Formula, Symmetry, System, Method, Remark, Energy of substitution [eV]
Ag2LaY, "Fm-3m, #225", "Pt atom occupying an Ag lattice site, 1 in every 16 substituted", vdW-DF, doubtful: it includes the strain energy of another functional's geometry, -2.04
In2Ni6SbSn, "P2, #3", "Al atom occupying an In lattice site (site 2 of 2), 1 in every 6 substituted", DFT (r2SCAN), -, -0.34
AuSiY, "P31m, #157", "Li atom occupying an Au lattice site, 1 in every 9 substituted", DFT (r2SCAN), -, 0.23
Ge3S3Sc2Te3, "R3m, #160", "Mn atom occupying a Sc lattice site (3-fold site), 1 in every 6 substituted", MACE-MPA-0 (machine-learned potential), doubtful: it includes the strain energy of another functional's geometry, 2.59
AgGaMgPt, "F-43m, #216", "Cd atom occupying a Mg lattice site, 1 in every 8 substituted", r²SCAN+SOC, doubtful: it includes the strain energy of another functional's geometry, 0.99
Ge4NiPt3Ti4, "Amm2, #38", "P atom occupying a Ge lattice site (next to 4 Pt), 1 in every 8 substituted", PET-MAD-S 1.6 (machine-learned potential), -, -0.23
Al2SnZr5, "Fmmm, #69", "Sc atom occupying a Zr lattice site (14-fold site), 1 in every 20 substituted", r²SCAN+SOC, doubtful: it includes the strain energy of another functional's geometry, 0.07
Hf4C2AsTe, P-6m2, "Zr substituting for Hf (site 1 of 2), 1 in 16", PET-OMat-S (machine-learned potential), -, -0.14
La4Zn3Si5, P-6m2, "Hg substituting for Zn (site 2 of 2), 1 in 9", DFT (r2SCAN), -, 0.37
Cu3Au-type Pt3V, -, "Rh atom occupying a Pt lattice site, 1 in every 24 substituted", PET-OMat-S (machine-learned potential), -, 0.01
Ti4Cu2O, Fd-3m, "Cd substituting for Cu, 1 in 8", DFT (r2SCAN), -, 1.23
Mo2NbSe8V, "P-6m2, #187", "P atom occupying a Se lattice site (site 4 of 4), 1 in every 24 substituted", HSE06+D3(BJ), doubtful, 1.53
Nb2W2S5Se3, P1, "Br substituting for Se (site 1 of 3), 1 in 6", optB88-vdW, doubtful: it includes the strain energy of another functional's geometry, 0.52
stannite-type Cu2GeTe4Zn, -, "Mg atom occupying a Zn lattice site, 1 in every 4 substituted", SevenNet-l3i5 (machine-learned potential), -, -0.68
MgAgSe2O6, C2/m, "Bi substituting for Se, 1 in 6", PET-OMat-S (machine-learned potential), -, 0.95
TiAl7, P2/m, "Ta substituting for Ti, 1 in 4", WC, doubtful: it includes the strain energy of another functional's geometry, 0.46
Cl6Cs2Pu, "P-3m1, #164", "Se atom occupying a Cl lattice site, 1 in every 18 substituted", MS1, doubtful: it includes the strain energy of another functional's geometry, 2.29
Ge4La3Pd4, "C2/m, #12", "Bi atom occupying a Ge lattice site (5-fold site), 1 in every 12 substituted", r²SCAN+SOC, doubtful: it includes the strain energy of another functional's geometry, 0.68
ordered PbSnSe0.5Te1.5, "P1, #1", "Sb atom occupying a Se lattice site, 1 in every 4 substituted", optB88-vdW, doubtful: it includes the strain energy of another functional's geometry, 1.40
2H-CuO2Sc, -, "Y atom occupying a Sc lattice site, 1 in every 8 substituted", DFT (r2SCAN), -, 0.36
YFeCo3B, P6/mmm, "C substituting for B, 1 in 6", hybrid DFT (HSE06), doubtful: it includes the strain energy of another functional's geometry, 0.93
Ge2MgPdSr, "I-4m2, #119", "Cd atom occupying a Pd lattice site, 1 in every 5 substituted", DFT (PBEsol), -, 0.64
BaCuAlSi2, I-4m2, "Zn substituting for Si, 1 in 10", optB88-vdW, -, -0.21
La2YSb2, P4/mbm, "Sn substituting for Sb, 1 in 16", SG4, doubtful: it includes the strain energy of another functional's geometry, 0.58
ordered Hf0.5Ti0.5S1.5Se0.5, "Cm, #8", "Te atom occupying a S lattice site (site 6 of 6), 1 in every 18 substituted", HSE06+D3(BJ), doubtful: it includes the strain energy of another functional's geometry, 1.30
ordered Mg0.125Cd0.375Zn0.5O, "Pm, #6", "Hg atom occupying a Cd lattice site (site 3 of 3), 1 in every 6 substituted", DFT (r2SCAN), -, 1.94
IrO2, "Pa-3, #205", "Co atom occupying an Ir lattice site, 1 in every 16 substituted", BEEF-vdW, doubtful: it includes the strain energy of another functional's geometry, -0.46
As2Na2Ra, "I4/mmm, #139", "P atom occupying an As lattice site, 1 in every 18 substituted", hybrid DFT (HSE06), doubtful: it includes the strain energy of another functional's geometry, 0.28
PtTe, "R-3m, #166", "W atom occupying a Pt lattice site, 1 in every 14 substituted", optB88-vdW, doubtful: it includes the strain energy of another functional's geometry, 1.17
AlGa6Sb7, "P1, #1", "Si atom occupying a Ga lattice site (site 5 of 6), 1 in every 12 substituted", DFT (PBEsol), doubtful, 1.03
pyrochlore Ge2In2O7, -, "Ni atom occupying an In lattice site, 1 in every 8 substituted", hybrid DFT (HSE06), -, 2.89
Ba2FeO6Ti, "Fm-3m, #225", "Mo atom occupying a Ti lattice site, 1 in every 4 substituted", r²SCAN+rVV10, -, 0.79